## hexagonal niobium tungsten telluride (NbW$_{3}$Te$_{8}$) (P$\bar{6}$m2, No. 187)
rev-vdW-DF2 results
remark: doubtful
average DOS within approximately ±0.4 eV of the Fermi level: 0.279 states/eV per atom

## trigonal PbSi$_{7}$C$_{4}$Ge$_{4}$ (P3m1, No. 156)
r²SCAN results
average DOS within approximately ±0.4 eV of the Fermi level: 0.236 states/eV per atom

## orthorhombic intermetallic MnFePtNi$_{5}$ (Immm, No. 71)
LDA results
average DOS within approximately ±0.4 eV of the Fermi level: 0.983 states/eV per atom
spin polarization P close to the Fermi level: -15.92 %
maximum local spin moment: 3.183 μ_B

## trigonal tungsten molybdenum nitride (WMo$_{7}$N$_{8}$) (P3m1, No. 156)
GGA-PBE results
average DOS within approximately ±0.4 eV of the Fermi level: 0.394 states/eV per atom

## hexagonal iron tin silicide (Fe$_{2}$SnSi) (P$\bar{6}$m2, No. 187), pressurized to 3 GPa
r²SCAN results
average DOS within approximately ±0.4 eV of the Fermi level: 0.579 states/eV per atom
spin polarization P close to the Fermi level: -19.40 %
maximum local spin moment: 1.997 μ_B

## monoclinic tantalum tungsten molybdenum sulfide (Ta$_{2}$WMoS$_{8}$) (Cm, No. 8), +1.6% isotropic strain within the (001) plane
r²SCAN results
average DOS within approximately ±0.4 eV of the Fermi level: 0.369 states/eV per atom

## monoclinic Si$_{3}$C$_{2}$Ge (Cm, No. 8)
GGA-PBEsol results
average DOS within approximately ±0.4 eV of the Fermi level: 0.163 states/eV per atom

## rhombohedral intermetallic Zr$_{2}$Ni$_{8}$AgGa (R3m, No. 160), -3% isotropic strain within the (0001) plane
TPSS results
average DOS within approximately ±0.4 eV of the Fermi level: 0.737 states/eV per atom

## monoclinic GaAlNAs (Pm, No. 6)
GGA-PBE results
average DOS within approximately ±0.4 eV of the Fermi level: 0.130 states/eV per atom
ΔE relative to the Pmm2 configuration: 4.621 meV atom⁻¹

## tetragonal tantalum vanadium oxide (TaVO$_{4}$) (P$\bar{4}$2$_{1}$m, No. 113), ferromagnetic
GGA-PBEsol results
average DOS within approximately ±0.4 eV of the Fermi level: 0.340 states/eV per atom
spin polarization P close to the Fermi level: 92.81 %
maximum local spin moment: 1.726 μ_B

## RuAl5Cu (P-6m2)
GGA-PBE results
average DOS within approximately ±0.4 eV of the Fermi level: 0.440 states/eV per atom

## orthorhombic cobalt tungsten phosphide (CoWP) (Pnma, No. 62)
WC results
average DOS within approximately ±0.4 eV of the Fermi level: 0.626 states/eV per atom